Ru6Al4SiGe [#12] was studied in TPSS, where its N(E) within ~0.4 eV of EF equals 0.571 states/eV per atom.